Simulation summary

lanthanum yttrium aluminum oxide (La2YAl3O9) (Cmmm), under biaxial strain of +0.8% in the (001) plane | optB88-vdW | calculated smallest direct gap: 3.473 eV
TiPtSe2Te2 (P3m1), under biaxial strain of -0.75% in the (0001) plane | PBE+D3(BJ) | strain perpendicular to the (0001) plane: 0.749 %
Ga3AlAs2Sb2 (Pmm2) | PET-OMAD-S (machine-learned potential) | bulk modulus B_0: 55 GPa
WTaSe2Te2 (P-6m2) | PBE+D3(BJ) | ΔE_f: -0.4 eV/atom
Ba2SnTiO6 (P4/mmm), -1% biaxial strain in the (110) plane | DFT-PBEsol | total energy per atom referenced to zero strain: 3.170 meV atom⁻¹ | average of the two in-plane principal stresses (tension taken as positive): -3.592 GPa
barium zirconium tin oxide (Ba2ZrSnO6) (P4/mmm), [001] axis strained uniaxially by +1.5% | PET-MAD-S 1.6 (machine-learned potential) | mean atomic volume: 15 Å3/atom
C40 VSi2 (P6222), +1% biaxial strain in the (0001) plane | DFT-PBEsol | calculated E_gap: 0.0 eV; vs experiment: unstrained VSi2 (P6222): band gap = 0 eV (a metal, no gap)
cubic rhenium trioxide, external pressure of 10 GPa | revPBE | calculated E_gap: 0.0 eV; vs experiment: ReO3 (Pm-3m) at ambient pressure: band gap = 0 eV (metallic, no gap)